Calculations on Hf3IrN (space group Cmcm) with r2SCAN meta-GGA yield an energy of formation of -1.33 eV per atom.
With r2SCAN meta-GGA, we obtain for Sr3Bi2Se6 (space group Cmcm) an energy of formation of -1.45 eV per atom.
With r²SCAN+rVV10, we obtain for Nb3VS6 (space group P6322) an energy of formation of -1.43 eV per atom.
Calculations on CuScS2 (space group P3m1) with r²SCAN+rVV10 yield an energy of formation of -1.50 eV per atom.
Calculations on Nb15SnC8 (space group Cm) with r2SCAN meta-GGA yield an energy of formation of -0.47 eV per atom.
With r2SCAN meta-GGA, we obtain for Zr3Mn4Si4 (space group Immm) an energy of formation of -0.67 eV per atom.
Calculations on Ge32SbSe31 (space group Pm-3m) with r2SCAN meta-GGA yield an energy of formation of -0.12 eV per atom.
Calculations on rocksalt BaTe (space group Fm-3m) (treated as non-magnetic) with r2SCAN meta-GGA yield an energy of formation of -2.12 eV per atom. Measurements on BaTe (Fm-3m) find a formation enthalpy of -269.6 kJ/mol, or -1.397 eV/atom.
Calculations on LaPt8 (space group I4/mmm) with r2SCAN meta-GGA yield an energy of formation of -0.30 eV per atom.
Calculations on Ga2Si3O9 (space group P6_3/mcm) with r2SCAN meta-GGA yield an energy of formation of -2.42 eV per atom.
Calculations on CuInAl4S8 (space group F-43m) with r2SCAN meta-GGA yield an energy of formation of -1.09 eV per atom.
Calculations on Y7InO12 (space group P1) (no spin) with r2SCAN meta-GGA yield an energy of formation of -3.57 eV per atom.